rev-vdW-DF2 gives cyclo[CCHCHCHCHCH] adsorbed on Mo/Si-terminated tetragonal MoSi2(110) a net Bader charge on the adsorbate of -1.44 e, a work function change on adsorption (one adsorbate per 1.25 nm²) of -0.33 eV and a highest harmonic wavenumber of the adsorbate of 3095 cm-1.

rev-vdW-DF2 predicts that CH3C(CH)N* on Ni(111) has a net Bader charge on the adsorbate of -0.85 e, a work function change on adsorption (one adsorbate per 0.85 nm²) of -0.75 eV and a highest harmonic wavenumber of the adsorbate of 3035 cm-1.

rev-vdW-DF2 predicts that Mo(CH3NCH2) adsorbed on Si-terminated Mo3Si(110) has a net Bader charge on the adsorbate of -0.35 e, a work function change on adsorption (one adsorbate per 1.35 nm²) of -0.41 eV and a highest harmonic wavenumber of the adsorbate of 3052 cm-1.

rev-vdW-DF2 gives additional I adatom on Rh(111) already carrying 6.0 I atoms/nm² (lateral cell area: 1.01 nm²) a net Bader charge on the adsorbate of -0.23 e, a work function change on adsorption of 0.14 eV and a highest harmonic wavenumber of the adsorbate of 112 cm-1.

rev-vdW-DF2 gives Ir(acac)3 adsorbed on Ir(111) precovered with 7.4 Si per nm² (1.61 nm² cell, acac: acetylacetonate) a net Bader charge on the adsorbate of -1.33 e, a work function change on adsorption of -0.84 eV and a highest harmonic wavenumber of the adsorbate of 3107 cm-1.

rev-vdW-DF2 predicts that CH2C(O)CHC(CH)O adsorbed on Mo(111) has a net Bader charge on the adsorbate of -2.10 e, a work function change on adsorption (one adsorbate per 1.2 nm²) of 0.11 eV and a highest harmonic wavenumber of the adsorbate of 2990 cm-1.

r2SCAN+rVV10 gives CF2 on the bare aluminum (111) surface (0.91 intact molecules per nm²) (remark: at best metastable, as a reacted form is lower in r2SCAN+rVV10; some Bader basins are ill defined) a net Bader charge on the adsorbate of -1.38 e.

rev-vdW-DF2 predicts that Ni(CH3C(O)CHC(CH2)O)(acac) adsorbed on Ni/Si-terminated NiSi(111) (acac: acetylacetonate) (remark: close to its periodic image, so may depend on the cell's size) has a net Bader charge on the adsorbate of -3.08 e, a work function change on adsorption (one adsorbate per 1.54 nm²) of -0.82 eV and a highest harmonic wavenumber of the adsorbate of 3105 cm-1.

r2SCAN+rVV10 predicts that Hf(NEtMe)4 adsorbed on α-cristobalite SiO2(101) with 2.4 OSiMe3 and 2.4 OH per nm² (0.61 intact molecules per nm²) (remark: one of several forms of this termination) has a net Bader charge on the adsorbate of 0.01 e and a vacuum level shift on adsorption of 0.08 eV.

r2SCAN+rVV10 gives O/β-Si3N4(10-10) (bare surface) (adsorbate density 0.76 nm^-2) (remark: a bond of the surface opens) a net Bader charge on the adsorbate of -1.63 e, a vacuum level shift on adsorption of -0.35 eV and a magnitude of the adsorbate's Hirshfeld spin moment of 0.00 μB.

r2SCAN+rVV10 predicts that CHF3 on Si(100)-(2×1) with each dimer atom capped by a single H (0.85 intact molecules per nm²) has a net Bader charge on the adsorbate of -0.04 e and a vacuum level shift on adsorption of 0.00 eV.

rev-vdW-DF2 predicts that surface-bound CHNH2 on aluminum-terminated RuAl(100) has a net Bader charge on the adsorbate of -1.26 e, a work function change on adsorption (one adsorbate per 1.07 nm²) of -0.36 eV and a highest harmonic wavenumber of the adsorbate of 3354 cm-1.

rev-vdW-DF2 gives Ti(CH3)Cp adsorbed on Si-terminated C49-TiSi2(021) (axes a < c < b) a net Bader charge on the adsorbate of 0.12 e, a work function change on adsorption (one adsorbate per 1.36 nm²) of -0.70 eV and a highest harmonic wavenumber of the adsorbate of 3153 cm-1.

r2SCAN+rVV10 predicts that F adatom on clean Cu(110) (adsorbate density 0.93 nm^-2) has a net Bader charge on the adsorbate of -0.72 e, a work function change on adsorption of 0.32 eV and a magnitude of the adsorbate's Hirshfeld spin moment of 0.00 μB.

r2SCAN+rVV10 predicts that benzotriazole adsorbed on bare α-MoO3(010) (0.77 intact molecules per nm²) (remark: the gap nearly closes, so it's sensitive to the cell and method) has a net Bader charge on the adsorbate of 0.07 e and a vacuum level shift on adsorption of 0.03 eV.

rev-vdW-DF2 predicts that Ta(HCl)(NH2)Cl adsorbed on (10-11)-oriented ε-TaN terminated by nitrogen atoms (remark: some starts fell apart, so it may be short-lived) has a net Bader charge on the adsorbate of 0.47 e, a work function change on adsorption (one adsorbate per 1.12 nm²) of -0.21 eV and a highest harmonic wavenumber of the adsorbate of 3418 cm-1.

r2SCAN+rVV10 predicts that MeSO3H adsorbed on bare Co(0001) (1.19 intact molecules per nm²) (remark: at best metastable, as a reacted form is lower in r2SCAN+rVV10) has a net Bader charge on the adsorbate of -0.09 e, a work function change on adsorption of -0.13 eV and a magnitude of the adsorbate's Hirshfeld spin moment of 0.05 μB.

rev-vdW-DF2 predicts that SiIN(C(CH3)(NCH(CH3)2))(CH(CH3)2) adsorbed on Ni-terminated δ-Ni2Si(100) (axes b < a < c) has a net Bader charge on the adsorbate of 0.27 e, a work function change on adsorption (one adsorbate per 1.57 nm²) of -1.05 eV and a highest harmonic wavenumber of the adsorbate of 3146 cm-1.

rev-vdW-DF2 gives Ru(CH2CHCCH2) adsorbed on Ru(10-15) a net Bader charge on the adsorbate of -0.45 e, a work function change on adsorption (one adsorbate per 1.35 nm²) of -0.27 eV and a highest harmonic wavenumber of the adsorbate of 3042 cm-1.

r2SCAN+rVV10 gives EtOH adsorbed on amorphous InGaZnO4 with 6.9 OH per nm² (0.86 intact molecules per nm²) (remark: one small patch, and a learned potential made the glass; the surface is metastable, as it has a lower form) a net Bader charge on the adsorbate of 0.00 e and a vacuum level shift on adsorption of -0.31 eV.

r2SCAN+rVV10 gives atomic N adsorbed on bare rutile SnO2(110) (coverage 0.78 per nm²) (remark: the gap nearly closes, so it's sensitive to the cell and method; at best metastable, as a reacted form is lower in r2SCAN+rVV10) a net Bader charge on the adsorbate of 0.12 e, a vacuum level shift on adsorption of -0.35 eV and a magnitude of the adsorbate's Hirshfeld spin moment of 1.50 μB.

rev-vdW-DF2 gives NHN(ads) on β-Mo2N(001) (Mo/N-term.) a net Bader charge on the adsorbate of -1.17 e, a work function change on adsorption (one adsorbate per 1.08 nm²) of -0.06 eV and a highest harmonic wavenumber of the adsorbate of 3308 cm-1.

rev-vdW-DF2 predicts that CH3NH adsorbed on Si-terminated NbSi2(10-12) has a net Bader charge on the adsorbate of -0.70 e, a work function change on adsorption (one adsorbate per 1.53 nm²) of -0.47 eV and a highest harmonic wavenumber of the adsorbate of 3343 cm-1.

r2SCAN+rVV10 gives AlMe2(OiPr) adsorbed on bare α-Al2O3(0001) (0.73 intact molecules per nm²) (remark: at best metastable, as a reacted form is lower in r2SCAN+rVV10) a net Bader charge on the adsorbate of 0.07 e and a vacuum level shift on adsorption of -0.59 eV.